Simulation summary

Calculations on gaseous GaMeI2⁻ (doublet, anion of: diiodo(methyl)gallium) with ωB97X-D3(BJ) yield a Hirshfeld charge q(Ga) of 0.07 e, a sum of Hirshfeld atomic charges over the CH3 ligand of -0.27 e, a Hirshfeld atomic charge of each I of -0.40 e, a Hirshfeld spin population on the Ga atom of 0.64, a Hirshfeld-partitioned spin population of the methyl fragment of 0.13 and a Hirshfeld spin population per I atom of 0.11.

With HSE06 on r²SCAN geometries, we obtain for InP (F-43m) with Mg on 3.12% of the In sites (6.1×10²⁰ cm⁻³) (periodic array of neutral dopants, at the undoped r2SCAN+rVV10 lattice, no spin-orbit coupling) (remark: not checked against measurements) an energy shift of the top of the valence band on doping, with the cores of the host atoms lined up of 0.051 eV, a Bloch spectral weight of the VB edge of 99 %, a percentage contribution of magnesium to the valence band maximum (VBM) of 0.3 %, a ΔE_CBM (doped minus undoped, host cores aligned) of 0.081 eV, a remaining spectral weight at the bottom of the conduction band of 98 % and a Mg character of the CBM of 0.2 %.

Calculations on gaseous BCl2(NMe3) (name: dichloro(trimethylamine)boron) with ωB97M-V//ωB97X-D3(BJ) (remark: not checked against measurements) yield a vertical IP of 6.19 eV, an adiabatic ionisation energy of 5.02 eV, an adiabatic EA with the anion optimized to a complex of weakly interacting fragments of 0.22 eV and an anion VDE (anion is a weakly bound complex of fragments) of 2.39 eV.

Calculations on a-In-Zn-O (In:Zn = 1:5) containing an O_i defect (at a site where it rests at charge 0 as a peroxide ion, with O bonded to Zn at 2.05 Å, In at 2.39 Å, and O bonded to Zn at 2.03 Å, Zn at 2.22 Å) with HSE06 (relaxed in HSE06) (remark: a learned potential made the glass; not checked against measurements, and a related check on crystals missed; the RPA puts such levels lower in energy; one site in one model) yield a transition level (0/−2) below E_c of 0.42 eV.

With harmonic transition-state theory on rev-vdW-DF2, we obtain for the decomposition of adsorbed Mo(NH2)(HI)I to adsorbed Mo(NH2)I and HI over the Mo/N-terminated (001) surface of β-Mo2N (remark: this method missed its lab check on barriers; the program warned about an electronic state) a log10 of the reverse rate constant in s⁻¹ at 300 °C, per site at unit coverages of 8.7.

Calculations on an O atom (bonded to 4 In at 2.12 to 2.38 Å) in amorphous In-Ga-Zn oxide (In:Ga:Zn = 3:1:1) (defect-free, quenched sample 3) with HSE06 on r²SCAN geometries (remark: such values missed their lab check; a learned potential made the glass) yield a C_Q (e²qQ/h) of ¹⁷O of 3.15 MHz.

Calculations on a Ga atom (bonded to 5 O; 3.92 Å from the defect) at an O vacancy (charge 0; the missing O was bonded to 3 In and 1 Ga; nearest metals In at 1.7 Å, Ga at 1.8 Å, In at 2.4 Å, In at 2.6 Å and Zn at 3.3 Å) in amorphous InGaZnO4 of low density (5.53 g/cm³) with r2SCAN (remark: such values missed their lab check; a learned potential made the glass) yield a C_Q(⁷¹Ga) of 14.1 MHz and an electric field gradient asymmetry parameter of 0.75.

With r²SCAN+rVV10, we obtain for a single Co adatom on fcc Co(100) (remark: this method missed its lab check on metal adatoms) an atomic adsorption energy with respect to the isolated atom (negative means binding) of -3.904 eV.